Calculated properties

a tetragonal Nb$_{5}$Se$_{4}$(110) slab [I4/m, tetragonal] (film thickness 7.0 Å) was studied in BLYP, where its work function equals 3.3 eV.
Within DFT-LDA, a tetragonal Mg$_{4}$CaBa$_{5}$(101) slab [P4/mmm, tetragonal] (film thickness 12.6 Å) is found to have a work function of 1.4 eV.
A (010) surface slab of AgAu$_{5}$Sc$_{6}$ (around 7 Å thick, {110} surface in the parent cubic setting, substitutional Cu on the outermost Au sites) was studied in HSE06 hybrid DFT, where its work function equals 3.3 eV.
A (110) surface slab of Ti$_{2}$CoSe$_{4}$ (t ≈ 10 Å, outermost Se atoms replaced with S) was studied in DFT (PBEsol), where its work function equals 4.8 eV.
a trigonal Sc$_{3}$As$_{2}$S(10$\bar{1}$0) slab [P$\bar{3}$m1, trigonal] (film thickness 16.3 Å) was studied in WC, where its work function equals 3.8 eV.
Within HSE12, a cubic InCuAgSc(110) slab [F$\bar{4}$3m, cubic] (film thickness 6.9 Å) is found to have a work function of 4.2 eV.
Within r2SCAN+SOC, a tetragonal RuThSi$_{3}$(100) slab [I4mm, tetragonal] (film thickness 6.3 Å) is found to have a work function of 4.0 eV.
The (110) surface of Sr2PdAg [Fm-3m] (13.2 Å film) was studied in rev-vdW-DF2, where its work function equals 2.8 eV.